Computed values

FeSe, sheet, +1% uniaxial strain along a shortest lattice vector | DFT-PBE (remark: doubtful) | lowest optical phonon at the zone centre (negative if imaginary) 142.7 cm⁻¹
monoclinic Fe2 Mn1 Ni3 [C2/m] | MACE-MPA-0 (machine-learned potential) | lowest optical phonon at the zone centre (negative if imaginary) 108.3 cm⁻¹
B1 ScN, -2% biaxial strain in the (001) plane | DFT-PBEsol | lowest optical phonon at the zone centre (negative if imaginary) 251.5 cm⁻¹
rocksalt CsBr [Fm3̄m], -1.5% biaxial strain in the (001) plane | PBEsol+D3(BJ) | lowest optical phonon at the zone centre (negative if imaginary) 84.76 cm⁻¹
monoclinic Co6 Fe5 Ti1 [P2/m] | EAM (force field) | lowest optical phonon at the zone centre (negative if imaginary) 81.49 cm⁻¹
hexagonal Cu1 Mg1 O2 [P6̄m2] | SevenNet-l3i5 (machine-learned potential) | lowest optical phonon at the zone centre (negative if imaginary) 190.3 cm⁻¹
rhombohedral Ga1 In1 Se1 Te1 [R3m], -1% biaxial strain in the (0001) plane | DFT (LDA) | lowest optical phonon at the zone centre (negative if imaginary) 41.93 cm⁻¹
SnSeO4 [Pnma] | DFT-PBEsol | lowest optical phonon at the zone centre (negative if imaginary) 12.24 cm⁻¹
rhombohedral Cd1 N2 Si1 [R3m] | DFT-PBEsol | lowest optical phonon at the zone centre (negative if imaginary) 115.0 cm⁻¹
orthorhombic Cr1 O2 S2 V1 [Cmmm] | MACE-MPA-0 (machine-learned potential) | lowest optical phonon at the zone centre (negative if imaginary) -53.52 cm⁻¹
In2S3 [R-3c] | DFT-PBE | lowest optical phonon at the zone centre (negative if imaginary) 59.21 cm⁻¹
trigonal C2 Ge2 Nb1 Si3 [P3m1] | GFN1-xTB (tight binding) | lowest optical phonon at the zone centre (negative if imaginary) 37.43 cm⁻¹
monoclinic As2 Ba1 Pd1 Zn1 [C2/m] | PET-OMAD-S (machine-learned potential) | lowest optical phonon at the zone centre (negative if imaginary) 39.27 cm⁻¹
cubic Ga4 Mg1 O8 Zn1 [F4̄3m] | SevenNet-l3i5 (machine-learned potential) | lowest optical phonon at the zone centre (negative if imaginary) 118.7 cm⁻¹
tetragonal Hf2 K1 La1 O6 [P4/mmm] | MACE-MPA-0 (machine-learned potential) | lowest optical phonon at the zone centre (negative if imaginary) -68.70 cm⁻¹
orthorhombic Nb3 P4 Ta1 [Pmm2] | DFT-PBE | lowest optical phonon at the zone centre (negative if imaginary) 84.71 cm⁻¹